First-principles data

## glassy phosphosilicate network of composition Si32P4O74 with 0.125 P atoms per Si, reaction Si-O + HBr → Si-Br + H-O of one molecule with one Si-O bond, at one 1.62 Å bond picked as typical, with the attacked Si bonded to 4 O, and the leaving O to 2 Si at an angle of 148° to the bond
rev-vdW-DF2 on r²SCAN+rVV10 geometries results
remark: the same calculation in r2SCAN+rVV10 missed its lab check on reaction energies; the glass is a bond-switching model
product-state energy with the free molecule plus empty glass as the zero of energy (negative = more stable): 1.19 eV

## an O vacancy in amorphous In-Ga-Zn oxide (In:Ga:Zn = 2:1:2), 161-atom sample no. 1
DD-PBE0 + transition-state theory with r²SCAN prefactors results
remark: a learned potential made the glass; not checked against measurements; corrected for the glass's own relaxation
log10 of the defect diffusivity in cm²/s, charge +2, 100 °C: -18.8
log10 of the defect diffusivity in cm²/s, charge +2, 200 °C: -15.3
log10 of the defect diffusivity in cm²/s, charge +2, 300 °C: -13.1
log10 of the defect diffusivity in cm²/s, charge +2, 400 °C: -11.5

## clean Ge(001)-2×1, reaction PH3(g) → PH2* + H* (dissociative adsorption; PH2 goes to the Ga atom and H to the Ge atom) at the two atoms of one dimer (bare Ge and bare Ga), 2.56 nm² cell
transition-state theory on r²SCAN+rVV10 results
remark: this method missed its lab check on barriers
log10 of the gas-surface reaction rate in s⁻¹ per free site at a reactant gas pressure of 1 Torr and 300 °C: 0.9
log10 of the gas-surface reaction rate in s⁻¹ per free site at a reactant gas pressure of 1 Torr and 400 °C: 1.1
log10 of the gas-surface reaction rate in s⁻¹ per free site at a reactant gas pressure of 1 Torr and 500 °C: 1.4

## amorphous Si3N4 with 4.3 NH2 and 4.3 NH per 100 Å² of surface, reaction [C2H3O2]* + MoCl5 → Cl* + [C2H3O2]MoCl4 at a full inhibitor layer of acetic acid (bound by AcOH + NH2* → C2H3O2* + NH3; 4.3 per nm²), less one molecule per cell,, 1.16 nm² cell, gas at 10 Pa
transition-state theory on optB88-vdW//r²SCAN+rVV10 results
remark: not checked against measurements; its edge-sharing tetrahedra may be unusually reactive; its electronic state is in doubt; one patch of a glass that a learned potential made; the slab has a lower form; with estimated vibrations
log10 of the net rate per site in s⁻¹ at 250 °C, ignoring competing reactions: -9.5
log10 of the net rate per site in s⁻¹ at 400 °C, ignoring competing reactions: -7.9
log10 of the net rate per site in s⁻¹ at 550 °C, ignoring competing reactions: -6.8

## SnS-type GeS monolayer, at +2% strain along the zigzag axis with the other axis held, relaxed from a polar start
r²SCAN+rVV10 results
remark: not checked against measurements
shortest germanium–sulfur distance for 5-coordinate germanium: 2.40 Å
maximum Ge-S distance for Ge with 5 neighbors: 3.51 Å

## molybdenum disilicide [I4/mmm]
PBEsol + defect scattering theory results
remark: not checked against measurements; this defect holds the excess only below a site fraction of about 3e-09 at 400 °C; only the initial slope, as a whole at.% may add far less; may not be converged with the cell's size
residual resistivity per at.% excess Mo in the dilute limit, with Si vacancies as the compensating defect: 522 micro-ohm cm

## gas-phase dissociation SiH2(OEt)2 → SiH2(OEt) + OEt
PBE0-D3(BJ)//ωB97X-D3(BJ) results
remark: not checked against measurements; a structure keeps a stray imaginary mode
0 K bond dissociation energy: 4.70 eV

## polar orthorhombic (Pca21) HfO2 with La on 6.25% of the cation sites, Ce on 3.12% of the cation sites and compensating vacancies on 1.56% of the O sites, stress-free, one quasi-random Hf29La2CeO63 cell, single domain, axis 1 the long one and 3 along the polarization as counted from fluorite
r2SCAN meta-GGA results
remark: not checked against measurements
C44: 88 GPa
C55: 74 GPa
C66: 112 GPa

## otherwise H-passivated Si(110) surface, reaction H2S(g) → SH* + H* (dissociative adsorption) at two bonded surface atoms (bare Si and bare Si), 1.25 nm² cell
transition-state theory on HSE06-D3(BJ)//r²SCAN+rVV10 results
remark: r2SCAN+rVV10 missed its lab check on barriers
log10 k_ads→TS (k in s⁻¹) at 400 °C: 11.7
log10 k_ads→TS (k in s⁻¹) at 600 °C: 11.9
log10 k_ads→TS (k in s⁻¹) at 800 °C: 12.1
log10 k_ads→TS (k in s⁻¹) at 1000 °C: 12.2

## bare RuAl(110), O atom (in OS; bonded to S, and to Al and Ru of the surface) of reacted SOCl2 (split into OS (on Al and Ru) and 2 × Cl (on Al and Ru)), coverage 1.00 per nm²
r²SCAN ΔSCF on r²SCAN+rVV10 geometries results
remark: its lab check passed, but had no case like this; other products may be lower
O 1s binding energy (referenced to the Fermi level, calibrated to one measured line): 530.18 eV

## 3C-SiC (F-43m) containing 3.0×10²¹ cm⁻³ of substitutional Bi_Si (6.25% of the Si sublattice), periodic array of neutral dopants, at the undoped r2SCAN lattice, no spin-orbit coupling
HSE06 on r²SCAN geometries results
remark: not checked against measurements
Fermi energy above the conduction band edge for jellium doping of the pure host to the same electron density: 1.017 eV

## α-cristobalite SiO2(101) slab bearing 4.9 single silanols (≡Si-OH) per square nanometer of surface, band of the O-H stretch of hydrogen-bonded OH bonded to Si (2 modes per cell) at the reacting site before the step Hf-O-H* + ZrCl4 → Hf-O-ZrCl3* + HCl (earlier: HfCl4 binds at O-H and loses Cl as HCl, then H2O replaces the grafted group's Cl with OH, releasing HCl (three times)), 1.6 nm² cell
r²SCAN+rVV10 results
remark: such values missed their lab check in r2SCAN+rVV10
position of the band's lowest-lying mode in the harmonic approximation: 3330 cm⁻¹
harmonic vibrational frequency of the band's highest mode: 3359 cm⁻¹
harmonic frequency (E ⊥ surface): 3355 cm⁻¹
ν̃_harm for in-plane polarised light: 3336 cm⁻¹